## PrCo₄Ni (#187)
DFT (r2SCAN) results
ρ: 8.40 g cm⁻³
E_compound − E_competing phases: 82 meV per atom
density of states at the Fermi energy: 0.63 per eV per atom

## ZnIn₂I₄ (#4)
r2SCAN+rVV10 results
ρ: 4.99 g cm⁻³
E_compound − E_competing phases: 18 meV per atom
cohesive energy: 2.40 eV atom⁻¹

## wurtzite GaN (P63mc)
DFT (PBE) results
ρ: 5.91 g cm⁻³
E_compound − E_competing phases: -443 meV per atom
cohesive energy: 4.40 eV atom⁻¹
experiment: density 6.1 g/cm³ (298 K), cohesive energy 204.7 kcal/mol (298 K)

## Cs2Co2O5 (C2/c)
r2SCAN+U results
ρ: 4.59 g cm⁻³
E_compound − E_competing phases: 104 meV per atom